1. Rb2Sb2Al2O7 (No. 164): rev-vdW-DF2 m_e* 0.74 m0
2. elpasolite Cs2NaYBr6 (No. 225): TASK (remark: doubtful) m_e* 1.77 m0
3. C (Fd-3m), +1.6% biaxial strain in the (001) plane, other dimensions held: PBE m_e* 0.40 m0; vs measured: unstrained C (diamond, Fd-3m): electron mass = 0.386 m_e (single crystal, conductivity, time-resolved cyclotron resonance)
4. ordered In0.25Ga0.75P (No. 115): PBEsol+D3 (remark: doubtful) m_e* 0.10 m0